cubic perovskite SrCoO3 in Pm-3m, no spin by MS2 => calculated bandgap 0.00 eV
orthorhombic Sn₂V in Fddd, no. 70, uniaxial [010] strain of +1.6%, laterally clamped by PBEsol => average nearest-neighbor distance ⟨dNN⟩ 2.778 Å, d_min(Sn–first shell) 2.766 Å, distance from Sn to its farthest first-shell neighbor 3.539 Å